| compound | symmetry | system | theory | electronic DOS in a window of about ±0.4 eV centered on the Fermi energy [states/eV per atom] |
|---|---|---|---|---|
| AuTlSe | C2/m | - | r2SCAN+SOC | 0.107 |
| Al2Zr6P | P31m | neutral antisite Al on the P sublattice, 54-atom host supercell | MS1 | 1.004 |